First-principles data

rosiaite-type calcium metaantimonate; GW (G0W0@r2SCAN); calculated band gap Eg 5.59 eV; vs observed: band gap 3.6 eV (layered structure)
TaNiPt intermetallic (I4mm); r²SCAN; calculated density 16.48 g cm⁻³; signed distance to the hull of all other phases (positive above) 1 meV per atom; crystal binding energy relative to isolated atoms 6.68 eV/atom; total DOS at the Fermi energy 0.41 per eV per atom
TiO(SO4) (P4/n); r2SCAN+rVV10; frequency of the highest optical mode at q = 0 neglecting LO–TO splitting 1190 1/cm; Raman efficiency of the most intense line between 120 and 400 cm⁻¹ 158.3 10⁻⁹ per cm and steradian; Raman efficiency summed over all non-longitudinal modes between 120 and 400 cm⁻¹ 351.5 10⁻⁹ per cm and steradian; area of the most intense Raman band in the 120–400 cm⁻¹ range as a percentage of the full-spectrum area 6 %
DyReB2 (dysprosium rhenium boride) (Pnma); r²SCAN; atomic volume 12.6 Å³/atom
K3NbS4 (I-43m); HSE; total magnetic moment per atom 0.00 μ_B/atom
Ba3Sn2O7 (I4/mmm); HSE; ΔHf -2.34 eV/atom
Tc (technetium) (P63/mmc), no spin; r²SCAN; calculated band gap Eg 0.00 eV; vs observed: Tc (phase not stated): band gap 0 eV (metallic, no gap)
ZrV2O6I2 (P-3m1); HSE; calculated minimum vertical gap between the valence and conduction bands 2.86 eV